| compound | system | functional | remark | result |
|---|---|---|---|---|
| clean Ru(0001) surface | reaction Hf(NMe2)4 → Hf(NMe2)3* + NMe2* (Hf(NMe2)4 = tetrakis(dimethylamido)hafnium) at a full inhibitor layer of 1-hexene (bound by BuCHCH2 → C6H11* + ½ H2; 4.4 per nm²), less one molecule per cell,, at a gas pressure of 10 Pa, in a 1.57 nm² simulation cell | transition-state theory on r2SCAN+rVV10 | not checked against measurements; a structure isn't fully relaxed; from a constrained structure, not a true saddle; the final products' energy is unknown; the inhibitors move aside, over an unknown barrier; with estimated vibrations | base-10 logarithm of the per-site net rate in s⁻¹ at 150 °C, assuming no competing reactions -23.4; base-10 logarithm of the per-site net rate in s⁻¹ at 250 °C, assuming no competing reactions -20.2; base-10 logarithm of the per-site net rate in s⁻¹ at 350 °C, assuming no competing reactions -18.0 |
| amorphous HfO₂ with 6.7 OH/nm² | reaction O-H* + Hf(NMe2)4 → O-Hf(NMe2)3* + HNMe2 (Hf(NMe2)4 = tetrakis(dimethylamido)hafnium) at a full inhibitor layer of 1,2-ethanedithiol (bound by ethanedithiol + OH* → C2H5S2* + H2O; 3.3 per nm²), at a gas pressure of 10 Pa, in a 1.19 nm² simulation cell | transition-state theory on r2SCAN+rVV10 | not checked against measurements; a surface atom is drawn up, over an unknown barrier; from a constrained structure, not a true saddle; one patch of a glass that a learned potential made; with estimated vibrations | base-10 logarithm of the per-site net rate in s⁻¹ at 150 °C, assuming no competing reactions -14.9; base-10 logarithm of the per-site net rate in s⁻¹ at 250 °C, assuming no competing reactions -13.1; base-10 logarithm of the per-site net rate in s⁻¹ at 350 °C, assuming no competing reactions -11.9 |
| native-oxide model for ruthenium consisting of a disordered RuO₂ layer on Ru(0001) with 3.8 OH per square nanometre | reaction Ru(EtCp)2 → Ru(EtCp)* + EtCp* (Ru(EtCp)2 = bis(ethylcyclopentadienyl)ruthenium), 1.57 nm² surface unit cell | rev-vdW-DF2//r2SCAN+rVV10 | not checked against measurements; its electronic state is in doubt; one patch of a glass that a learned potential made | reaction energy from the separated reactants to the adsorbed products 0.72 eV |
| clean Co(0001) surface | reaction C2H5O* + H2O → EtOH + OH* at a full inhibitor layer of ethanol (bound by EtOH → C2H5O* + ½ H2; 5.4 per nm²), 1.47 nm² surface unit cell | optB88-vdW//r2SCAN+rVV10 | r2SCAN+rVV10 missed its lab check on layers' densities and losses | reaction energy from the separated reactants to the adsorbed products 0.09 eV; ΔE_r for non-interacting reactants going to non-interacting products 0.64 eV; energy cost of desorbing the volatile by-product 0.55 eV |